Simulation summary

Compound; System; Theory; Remark; Em^[-101] (Bi interstitial/interstitialcy) [eV]; Em^[1-21] (Bi interstitial/interstitialcy) [eV]
Bi diffusion along the coincidence interface between Rh (111) and the O-terminated (0001) face of α-quartz SiO2; periodic interface cell with 13:4 surface cells, 13.9° between the lattices, SiO2 strain -1.5% × -1.5%; r2SCAN; "this method missed its lab check; an idealized interface; metastable, as the host can rebuild around the defect; the defect probably lies lower away from the interface; may depend on the cell's width"; 2.49; 2.49